Simulation summary

When a Ga atom (bonded to 4 O at 1.80 to 1.90 Å) in amorphous In-Ga oxide (In:Ga = 1:1) (defect-free, quenched sample 6) is calculated with r2SCAN with semicore states (remark: such values missed their lab check; a learned potential made the glass), the quadrupole coupling C_Q of ⁷¹Ga is -25.8 MHz.

When the band of the Si-N stretch of NH2 bonded to Hf and Si (4 modes per cell) at the reacting site after the step N-HfCl3* + N2H4 → N-HfCl2(NHNH2)* + HCl (earlier: HfCl4 binds at N-H and loses Cl as HCl) on (0001)-oriented β-Si3N4 with 6.0 NH2 and 6.0 NH surface species per nm² (1.5 nm² per periodic cell) is calculated with rev-vdW-DF2 (remark: the product may have lower forms), the mean length of the stretching bonds is 1.772 Å.

We ran r2SCAN ΔSCF on r2SCAN+rVV10 geometries on an N atom (bonded to C and W, and to 2 Ru of the surface) of intact adsorbed W(NtBu)2(NMe2)2 on bare (0001)-oriented ruthenium surface (surface coverage 0.63 nm⁻²) (remark: its lab check passed, but had no case like this; partly dissociated, with a bond stretched by over 18%; at best metastable, as a reacted form is lower) and found that its core-level N 1s binding energy (from the Fermi level, calibrated to one measured line) is 397.06 eV.

We ran DD-r2SCAN on Au on Si's site next to C on Si's site in diamond cubic Si in Fd-3m (in its lowest form at each charge) (remark: the spin is unsure) and found that its lowest principal value of the elastic dipole (positive if it expands the crystal) (charge -1, Fermi level at the valence band top) is -17.1 eV, its middle principal value of the elastic dipole (positive if it expands the crystal) (charge -1, Fermi level at the valence band top) is -17.1 eV and its highest principal value of the elastic dipole (positive if it expands the crystal) (charge -1, Fermi level at the valence band top) is -5.4 eV.

We ran DFT (r2SCAN) on interstitial H in amorphous Sn-Zn oxide (Sn:Zn = 2:1) (charge -1, as a hydroxyl whose O is bonded to Sn at 2.05 Å, Sn at 2.22 Å, with the next O 1.68 Å from H) (remark: a learned potential made the glass; this method's wavenumbers just missed their lab check) and found that its harmonic O-H stretch wavenumber is 3037 cm-1, its O-H bond length is 1.000 Å and its Bader charge of H is 0.62 e.

When a cobalt atom occupying a hafnium lattice site in ordered Hf0.5Zr0.5O2 in Pc (polar orthorhombic phase, Hf and Zr in alternate (001) planes, charge -1, spin 2, about C1 symmetry, nucleus: O with 2 Zr at 2.09 to 2.22 Å, 1 Co at 2.22 Å and 1 Hf at 2.23 Å, 2.22 Å from the atom with the most spin) is calculated with r2SCAN on HSE06 geometries, the quadrupole coupling eQVzz/h of ¹⁷O is -1.81 MHz and the net spin on the atom (in its Voronoi cell) is 0.093 electrons.

We ran DFT (r2SCAN) on Mn substituting for Ti at the coincidence interface of C54 TiSi2(001) with Ti-terminated TiN(111) (area per solute 1.38 nm², commensurate at 7:19 surface cells, twist angle of 4.2°, in-plane strains of -3.1% and -3.6% in TiN, lattice axes labelled a < b < c) (remark: this method missed its lab check; an idealized interface, with no sites tried inside the TiN; the host has moments that may be an artifact; the interface was relaxed in a higher electronic state; the conductor would break within itself first) and found that its Rice-Wang change in the work of separation per solute atom (negative if embrittling) (solute on the TiSi2 fracture surface) is -0.02 eV and its change in the work of separation per area (solute on the TiSi2 fracture surface) is 0.00 J/m².

We ran DFT-PBEsol on the band of the bend of OH bonded to two Al and Hf (mixed with the bend of OH bonded to two Al; the lower in wavenumber of 2 such; 2 modes per cell) at the reacting site before the step O-H* + (O)2HfCl2* → (O)3HfCl* + HCl (earlier: HfCl4 binds at O-H and loses Cl as HCl, then the grafted group loses Cl as HCl to another O-H) on (0001)-oriented α-Al2O3 with a hydroxylated surface (15.3 bridging OH sites/nm²) (1.4 nm² per periodic cell) (remark: not checked against measurements) and found that its infrared intensity (per cell, field normal to the surface) is 40 km/mol.

We ran DD-r2SCAN on Hg on Sn's site in rutile SnO2 in P42/mnm (net spin 2 μB at charge 0 and 1 μB at charge -1) (remark: such values missed their lab check) and found that its emission width at 0 K (electron capture at charge 0) is 0.47 eV and its emission width at 0 K (hole capture at charge -1) is 0.48 eV.

When the protonolysis reaction WOF2I2(g) + HI(g) → WOFI3(g) + HF(g) is calculated with ωB97X-D3(BJ), the W-I distance (new bond in the first product) is 2.62 Å, the W-I Mayer bond order (new bond in the first product) is 1.10, the Hirshfeld charge on the W in the first product is 0.60 e, the H-F distance (new bond in the second product) is 0.93 Å and the H-F Mayer bond order (new bond in the second product) is 0.97.

We ran DD-PBE0 on HSE06 geometries on Mg on Hf's site next to Ta on Hf's site in HfO2 in Pca21 (charge 0, spin 1/2, about C1 symmetry, nucleus: Ta with 7 O at 1.86 to 2.22 Å, part of the defect, 3.49 Å from the atom with the most spin) (remark: this charge is never the stable one; the electron may be partly the host's own) and found that its net spin on the atom (in its Voronoi cell) is -0.001 electrons.

We ran r2SCAN+rVV10 on the band of the O-H stretch of weakly hydrogen-bonded OH bonded to Hf and Si (mixed with the O-H stretch of hydrogen-bonded OH bonded to Si; one mode per cell) at the reacting site after the step O-HfCl3* + Me2NNH2 → O-HfCl2(NHNMe2)* + HCl (earlier: HfCl4 binds at O-H and loses Cl as HCl) on hydroxylated (101) face of α-cristobalite SiO2 with 4.9 OH nm⁻² present as single silanols (1.6 nm² per periodic cell) (remark: such values missed their lab check in r2SCAN+rVV10; the product may have lower forms) and found that its harmonic wavenumber is 3647 cm-1 and its harmonic wavenumber with D in place of H is 2657 cm-1.

When Si-N bond breaking by aqueous NH4⁺/HF2⁻ etchant in the Si nitride model cluster Si(OH)2F-NHSiH3 (3 extra explicit H2O, [preassociated etchant] = 1 M, associative mechanism) is calculated with r2SCAN-D4/SMD//B3LYP-D4 (remark: this method missed its lab check; ωB97M-V's Si-N barriers are far below those from measured etch rates), the Gibbs energy barrier at 25 °C (largest rise from the reactants or any minimum reached first) is 31.4 kJ/mol and the log10 of the Eyring rate per bond in s⁻¹ (25 °C, 1 mol/L of preassociated etchant) is 7.3.

We ran LAK with a full core hole on r2SCAN geometries on an O atom (neighbours Ga at 1.80 Å (which has 4 O), Ga at 1.86 Å (4 O), In at 2.22 Å (5 O)) in amorphous InGaO_x (In/Ga = 1/2) (pristine, quenched model 8, 1 eV broadening, energies calibrated against the measured ZnO peak) (remark: not checked against measurements; a learned potential made the glass) and found that its peak cross-section of the O K-edge absorption (1st of 2 peaks) is 0.86 Mb and its peak cross-section of the O K-edge absorption (2nd of 2 peaks) is 0.97 Mb.

We ran DFT (r2SCAN) on a gallium–boron defect pair (Ga_Si–B_C) in 4H-SiC (4H, q = 0, sites: C (4 Si at 1.89 Å) and Si (4 C at 1.89–1.90 Å)) and found that its Bader charge of C (one atom 5.5 Å from the defect's centre) is -2.74 e.

When the reaction COH* → OH* + C* on Al-terminated D023-ZrAl3(110) is calculated with rev-vdW-DF2 (remark: this method missed its lab check), the activation barrier from the adsorbed reactant is 0.00 eV.

We ran RPBE on rescaled rev-vdW-DF2 geometries on H migration toward the interior of CoSi2 at its Co/Si-terminated (110) facet (9.9 at./nm² of adsorbed H (8 per simulation cell), surface-to-subsurface migration of the weakest-bound atom between its most stable sites, final depth up to 2.15 Å, others as surface spectators) (remark: not checked against measurements; metastable, as a structure with another adatom moved lies lower; the saddle leads to a state with another adatom moved) and found that its overall barrier (without zero-point energy) is 1.29 eV.

We ran r2SCAN+rVV10 on polar orthorhombic (Pca21) HfO2 with Ca on 6.25% of the cation sites and compensating vacancies on 3.12% of the O sites ((001) film at +2% biaxial strain, one quasi-random Hf30Ca2O62 cell, uniform polarization reversal with oxygen crossing the cation planes, through Pbcm) (remark: this method missed its lab check; real films switch at far lower fields) and found that its intrinsic coercive field from the path's steepest slope (forward) is 18.1 MV/cm and its intrinsic coercive field from the path's steepest slope (backward) is 18.2 MV/cm.

When F interstitial in amorphous In-Ga-Zn-O (In:Ga:Zn = 1:3:2) (site where it relaxes to a fluoride ion in the -1 charge state, F coordinated to Ga (2.00 Å) and In (2.24 Å), Fermi level at the CBM, relative to ½F2) is calculated with hybrid DFT (HSE06) (remark: a learned potential made the glass; not checked against measurements; one site in one model), the formation energy (charge -1) is -3.60 eV.

When the ligand transfer F* + BCl3 → Cl* + BFCl2, which hands Cl to a top Ga atom (originally bonded to 5 F; already with 2 Cl in place of as many F) on GaF3(01-12) at its fivefold site (2.01 nm² slab cell) is calculated with ωB97M-V//r2SCAN+rVV10 (remark: r2SCAN+rVV10 missed its lab check on barriers; a higher saddle may lie on the way; other bonds change too; the saddle covers only part of the step), the reverse barrier (from the adsorbed products) is 1.74 eV.

We ran r2SCAN+rVV10 on a gain peak (mostly the antisymmetric C-H stretch of CH3 bonded to Si) in the infrared difference spectrum (after less before, reacting groups only, field normal to the surface, 20 cm-1 line width) of the step SiHMe3 → SiMe3* + H* on Ir(111) with no preadsorbed species (1.0 nm² per periodic cell) (remark: not checked against measurements; the product may have lower forms) and found that its infrared intensity gained (per cell, as that of one line of the same height) is 25 km/mol.

When the cleavage of the Ga–O bond by H2SO4 in water for the Ga(OH)2(H2O)-OGa(OH)2(H2O) cluster model of Ga2O3 (etchant conc. 1 M, its parts pre-associated, 3 added explicit waters, alternate to the lowest path located, metal takes up the entering group first) is calculated with ωB97M-V/C-PCM//B3LYP-D4 (remark: this method missed its lab check; the metal has fewer neighbors than in many solids, so may react far more easily than its film; the metal may hold too few waters; ωB97M-V's barriers on metals are below measured ones; forms with a further bridge, which can be much lower, were left out), the Gibbs energy barrier at 25 °C (largest rise from the reactants or any minimum reached first) is 75.5 kJ/mol.

We ran transition-state theory on HSE06-D3(BJ)//r2SCAN+rVV10 with a ωB97M-V cluster correction on the etch step (*GeH)(*Si)2Si(OH) + H2O(g) → (*Si)2Si(OH)2 + *GeH2 (H2O breaking the Si-Ge dimer bond) on Si0.5Ge0.5(100)-(2×1), with one H on each dimer atom (at the Si that starts bonded to O at 1.66, Si at 2.35, Si at 2.36 and Ge at 2.47 Å, whose 2.47 Å bond breaks, 1.22 nm² cell) (remark: r2SCAN+rVV10 missed its lab check on barriers; one random arrangement of the alloy) and found that its log10 of the rate constant of crossing the barrier in s⁻¹ (from the adsorbed state, 25 °C) is -8.6, its log10 of the rate constant of crossing the barrier in s⁻¹ (from the adsorbed state, 250 °C) is -0.1 and its log10 of the rate constant of crossing the barrier in s⁻¹ (from the adsorbed state, 600 °C) is 4.5.

When Ge on Ga's site next to Mg on Ga's site in beta-Ga2O3 in C2/m (in its lowest form at each charge) is calculated with HSEsol (remark: not checked against measurements), the transition level above valence band (+1/0) is 0.44 eV, the pressure coefficient of the transition level's height above the valence band (+1/0) is -11 meV/GPa and the pressure coefficient of the transition level's depth below the conduction band (+1/0) is 55 meV/GPa.

When the gas-phase reaction NiCl2(NCMe) → NiCl2 + MeCN (NCMe: acetonitrile) is calculated with a collision-limit estimate on ωB97M(2)//PBE0-D3(BJ) (remark: not checked against measurements), the log10 of an upper bound on the high-pressure rate constant in s⁻¹ (200 °C) is 6.0, the log10 of an upper bound on the high-pressure rate constant in s⁻¹ (300 °C) is 7.7 and the log10 of an upper bound on the high-pressure rate constant in s⁻¹ (400 °C) is 8.9.

We ran r2SCAN-D4//ωB97X-D3(BJ) on gaseous GaMe2(iPr-amd) (name: (N,N'-diisopropylacetamidinato)dimethylgallium) (remark: not checked against measurements) and found that its vertical ionization energy is 7.29 eV and its adiabatic ionization energy is 7.01 eV.

When a vacancy of Se next to a vacancy of Zn in zinc-blende ZnSe in F-43m (charge 0, atom: Zn with 3 Se at 2.37 to 2.39 Å, 3.0 Å from the defect) is calculated with DFT (r2SCAN), the Bader charge of Zn (ground state) is 0.77 e and the change in the Bader charge of Zn (from the perfect crystal) is -0.03 e.

We ran B2GP-PLYP-D3(BJ)//ωB97X-D3(BJ) on the gas-phase dissociative ionization e⁻ + VCp(OH) → V(OH) + Cp⁺ + 2 e⁻ (remark: not checked against measurements) and found that its thermochemical threshold energy at 0 K is 12.87 eV.

When Ge(111), with one Cl on each top Ge atom, after adsorbing 14.4 O per nm² (1.25 nm² cell) is calculated with r2SCAN+rVV10 (remark: a rebuilt layer, which a real surface needn't reach; from a provisional projection), the mean ICOHP of the intact back bonds to Ge before the modification (surface Ge bonded to 4 O of the added atoms) is -5.24 eV and the mean ICOHP of the intact back bonds to Ge after the modification (surface Ge bonded to 4 O of the added atoms) is -5.51 eV.

We ran r2SCAN+rVV10 on an O atom (bonded to H and C; accepting an H bond from N, donating an H bond to O) of intact adsorbed hexafluoroacetylacetone (enol) on TiN(111), with a full layer of NH in the places of the next N (coverage 1.08 per nm²) (remark: an idealized termination; a bond of the surface opens) and found that its bond length O-H is 0.99 Å, its bond length O-C is 1.36 Å, its hydrogen-bond length from H to its acceptor (accepted from N) is 2.22 Å, its hydrogen-bond length from H to its acceptor (donated to O) is 1.76 Å and its height above the adsorbate-free surface's top heavy atom is 3.1 Å.

When the cleavage of the Ta–O bond by H3PO4 in water for the TaO(OH)2-OTaO(OH)2 cluster model of Ta2O5 (pathway with the entering group first bound to the metal, at 1 M etchant with 6 more explicit waters) is calculated with r2SCAN-D4/SMD//B3LYP-D4 (remark: this method missed its lab check; the metal has fewer neighbors than in many solids, so may react far more easily than its film; the metal may hold too few waters; ωB97M-V's barriers on metals are below measured ones; forms with a further bridge, which can be much lower, were left out), the Gibbs energy barrier at 25 °C (largest rise from the reactants or any minimum reached first) is 64.5 kJ/mol and the log10 of the Eyring rate per bond in s⁻¹ (25 °C, 1 mol/L of etchant) is 1.5.

We ran RPBE on Lu2Au2In in P4/mbm (remark: not checked against measurements; the lattice has imaginary phonons at 295 K in one or more functionals) and found that its ballistic conductance per area (across the (001) plane) is 0.621 ×10¹⁵ S/m², its ballistic conductance per area (across the (100) plane) is 0.338 ×10¹⁵ S/m², its ballistic conductance per area (across the (110) plane) is 0.323 ×10¹⁵ S/m², its ballistic conductance per area (across the (101) plane) is 0.607 ×10¹⁵ S/m², its ballistic conductance per area (across the (111) plane) is 0.589 ×10¹⁵ S/m² and its ballistic conductance per area (mean over all planes) is 0.476 ×10¹⁵ S/m².